DFT results

crystal; system; method; remark; net Rh gain per ALD cycle at a substrate temperature of 200 °C [atoms/nm²]; net Rh gain per ALD cycle at a substrate temperature of 300 °C [atoms/nm²]; net Rh gain per ALD cycle at a substrate temperature of 400 °C [atoms/nm²]
thermal ALD of Rh on Rh(111) using sequential Rh(acac)(cod), O2 and H2 pulses; doses: 10 Pa for 2 s then 100 Pa for 10 s then 100 Pa for 10 s, with 5 s purges, acac: acetylacetonate, cod: 1,5-cyclooctadiene; a mean-field microkinetic model on r²SCAN+rVV10//rev-vdW-DF2 (worse than guessing on published processes); "this model missed its lab check; the model has no sink for the precursor's carbon, so any that stays limits growth; the slab's lower magnetic state isn't used; self-limited growth"; 1.5; 1.7; 1.7